With HSE06, we obtain for MgNi4Ga3 (R-3m) (at 8 GPa) a calculated band gap of 0.0 eV. With PBEsol+DMFT, we obtain for tetragonal calcium lanthanum manganese arsenide CaLaMn4As4 (No. 123) a calculated band gap of 0.0 eV. With rVV10, we obtain for IrPbTe4 (P2/m) a density of states within about 0.2 eV of the Fermi level of 0.549 states/eV per atom, a shear modulus (Hill average) of 22.98 GPa, a Young's modulus (Hill average) of 59.68 GPa, a Poisson's ratio (Hill average) of 0.298, a longitudinal speed of sound in a polycrystal of 3.068 km/s and a transverse speed of sound in a polycrystal of 1.645 km/s. With r2SCAN, we obtain for orthorhombic Y8C2BiAs3 (No. 38) a density of 5.742 g/cm³, a mean distance to the nearest neighbour of 2.573 Å, a lattice constant a of 6.686 Å, a lattice constant b of 6.683 Å, a lattice constant c of 15.13 Å and a mean distance from the As site to its 9 nearest neighbours of 3.217 Å. Calculations on rhombohedral strontium scandium hafnium oxide SrSc2HfO6 (No. 148) with r2SCAN yield a formation energy of -3.6 eV/atom. Calculations on HfMo3Se2Te6 (P3m1) (-1.2% uniaxial strain along [0001]) with r2SCAN+rVV10 yield a lattice constant a of 3.574 Å, a lattice constant c of 27.47 Å, a density of 7.597 g/cm³, a mean distance to the nearest neighbour of 2.698 Å, a shortest distance from Te to its first shell of neighbours of 2.725 Å and a longest distance from Te to its first shell of neighbours of 2.865 Å. Calculations on orthorhombic indium aluminum phosphide InAl5P6 (No. 21) (-1.5% (001) biaxial strain) with PBEsol yield a volume of 21 Å³/atom. Calculations on orthorhombic aluminum bismuth sulfide AlBiS (No. 36) (-1% (001) biaxial strain) with HSE06 yield a density of states within about 0.2 eV of the Fermi level of 0.135 states/eV per atom. With vdW-DF2, we obtain for monoclinic MoWSSe3 (No. 11) (at a pressure of 0.5 GPa) a volume of 23 Å³/atom. Calculations on orthorhombic Li5NBr2 (No. 71) with r2SCAN yield a volume of 17 Å³/atom. Calculations on tetragonal CrFe2Rh intermetallic (No. 139) with vdW-DF (remark: doubtful) yield a calculated band gap of 0.0 eV. Calculations on orthorhombic gadolinium cobalt lead silicide GdCoPbSi2 (No. 40) with HISS (remark: doubtful: it includes the strain energy of another functional's geometry) yield an energy relative to the I4mm order of -33.22 meV/atom.